- hexagonal ReCo3 (P63/mmc, hexagonal), constrained to the ReIr3 lattice: WC (remark: doubtful) density of states N(E) averaged over approximately E_F ± 0.2 eV 1.218 states/eV per atom
- monoclinic Pb2SbTe2Se (Pm, monoclinic): r²SCAN+rVV10 density of states N(E) averaged over approximately E_F ± 0.4 eV 0.265 states/eV per atom
- tetragonal Ti6MoCu (I4/mmm, tetragonal): r2SCAN unit-cell edge length a 4.324 angstrom, cell length c 13.75 angstrom, theoretical density 5.771 g/cm^3, mean nearest-neighbor separation 2.707 angstrom
- trigonal Zr2TiS6 (P-31m, trigonal), P-31m ordering, 33% unlike pairs: HSE06 (remark: doubtful: it includes the strain energy of another functional's geometry) relative energy vs. the P-31m ordering with 67% heteroatomic pairs 4.404 meV/atom